Simulation summary

When the (10-10) surface of PdPtSb2 (P-3m1) is calculated with learned potential, on a structure that it relaxed and DFT didn't, the carbon adsorption energy predicted by a machine-learning interatomic potential on a structure optimised by the potential rather than by DFT is 4.34 eV, the CH3 adsorption energy from a machine learning potential (structure relaxed with that potential, not DFT) is 0.78 eV and the MLIP-predicted ΔE_C* − ΔE_CH3* on a structure relaxed with the MLIP only is 3.55 eV.
We ran learned potential, on a structure that it relaxed and DFT didn't on the (001) surface plane of tetragonal PrCoSn3 (I4mm, no. 107) and found that its carbon adsorption energy predicted by a machine-learning interatomic potential on a structure optimised by the potential rather than by DFT is 2.54 eV, its CH3 adsorption energy from a machine learning potential (structure relaxed with that potential, not DFT) is 0.71 eV and its MLIP-predicted ΔE_C* − ΔE_CH3* on a structure relaxed with the MLIP only is 1.84 eV.
When the (11-1) surface of IrSi2 (C2/m) is calculated with learned potential, on a structure that it relaxed and DFT didn't, the carbon adsorption energy predicted by a machine-learning interatomic potential on a structure optimised by the potential rather than by DFT is 3.69 eV, the CH3 adsorption energy from a machine learning potential (structure relaxed with that potential, not DFT) is -0.02 eV and the MLIP-predicted ΔE_C* − ΔE_CH3* on a structure relaxed with the MLIP only is 3.71 eV.
We ran learned potential, on a structure that it relaxed and DFT didn't on the (0001) surface plane of trigonal Co2PtCu (P-3m1, no. 164) and found that its carbon adsorption energy predicted by a machine-learning interatomic potential on a structure optimised by the potential rather than by DFT is 3.61 eV, its CH3 adsorption energy from a machine learning potential (structure relaxed with that potential, not DFT) is 0.59 eV and its MLIP-predicted ΔE_C* − ΔE_CH3* on a structure relaxed with the MLIP only is 3.02 eV.
When the (001) surface plane of tetragonal ReAlSi (P4/nmm, no. 129) is calculated with learned potential, on a structure that it relaxed and DFT didn't, the carbon adsorption energy predicted by a machine-learning interatomic potential on a structure optimised by the potential rather than by DFT is 1.69 eV, the oxygen adsorption energy predicted by a machine-learning interatomic potential on a structure optimised by the potential rather than by DFT is -1.60 eV and the E_ads(C) − E_ads(O) from an MLIP (MLIP-relaxed structure, no DFT relaxation) is 3.29 eV.
When the (101) surface plane of tetragonal Ir3Si (I4/mcm, no. 140) is calculated with learned potential, on a structure that it relaxed and DFT didn't, the carbon adsorption energy predicted by a machine-learning interatomic potential on a structure optimised by the potential rather than by DFT is 1.73 eV, the CH3 adsorption energy from a machine learning potential (structure relaxed with that potential, not DFT) is 0.28 eV and the MLIP-predicted ΔE_C* − ΔE_CH3* on a structure relaxed with the MLIP only is 1.44 eV.
We ran learned potential, on a structure that it relaxed and DFT didn't on the (001) surface plane of tetragonal Ho2NiAuSb2 (P-4m2, no. 115) and found that its carbon adsorption energy predicted by a machine-learning interatomic potential on a structure optimised by the potential rather than by DFT is 3.70 eV, its CH3 adsorption energy from a machine learning potential (structure relaxed with that potential, not DFT) is 0.16 eV and its MLIP-predicted ΔE_C* − ΔE_CH3* on a structure relaxed with the MLIP only is 3.54 eV.